Simulation summary

compound  symmetry  case  functional  remark  surface energy σ [J/m²]  experiment
Cd2ZnSeTe2  Cm, monoclinic  (010) slab, film 6.6 angstroms in thickness  HSE06  -  0.28  -
BeZn3S2Se2  R3m, rhombohedral  (11-20) slab, film 7.6 angstroms in thickness  r2SCAN+D3(BJ)-ATM  -  0.58  -
MgCoAs  Pnma, orthorhombic  (110) slab, film 8.4 angstroms in thickness  r²SCAN  doubtful  1.26  -
aluminum niobate (AlNbO4)  P21212, orthorhombic  (010) slab, film 7.4 angstroms in thickness  r²SCAN  -  1.41  -
Mg3VRh4  P4/mmm, tetragonal  (110) slab, film 4.3 angstroms in thickness  LDA  doubtful: it includes the strain energy of another functional's geometry  1.94  -
Mg3IrCu2  P-3m1  (10-10) surface, 7.6 Å film  r2SCAN+SOC  -  1.42  -
Bi2SSe2  Pnma, orthorhombic  (001) slab, film 5.8 angstroms in thickness  HSE06  -  0.28  -
Pb5SSe3Te  I4mm, tetragonal  (100) slab, film 8.7 angstroms in thickness  HSE06  -  0.19  -
cobalt (Co)  P6/mmm, hexagonal  (0001) slab, film 5.6 angstroms in thickness  LDA  doubtful: it includes the strain energy of another functional's geometry  2.87  Co (phase not stated): mean surface energy = 1.95 J/m² (at melting point)
FePt4  I4/m, tetragonal  (100) slab, film 6.1 angstroms in thickness  PBEsol+SOC  doubtful: it includes the strain energy of another functional's geometry  2.56  -
PdZn8  I4/mmm, tetragonal  (100) slab, film 8.1 angstroms in thickness  HSE06  doubtful: it includes the strain energy of another functional's geometry  0.93  -
AgAl  Pmmn, orthorhombic  (001) slab, film 14.2 angstroms in thickness  TM  doubtful: it includes the strain energy of another functional's geometry  1.78  -
SrAg5Se4  Immm, orthorhombic  (100) slab, film 4.2 angstroms in thickness  PET-OMat-S (machine-learned potential)  -  0.22  -
La2Pd6Al  P-3m1, trigonal  (10-10) slab, film 5.0 angstroms in thickness  HSE12s  doubtful: it includes the strain energy of another functional's geometry  1.12  -
Cs2Cd2SnTe4  C2/m, monoclinic  (010) slab, film 9.3 angstroms in thickness  MS-PBEl  doubtful: it includes the strain energy of another functional's geometry  0.17  -
CaIr2GaSi  P4/nmm  (100) surface, 8.2 Å film  SCAN+rVV10  doubtful: it includes the strain energy of another functional's geometry  1.88  -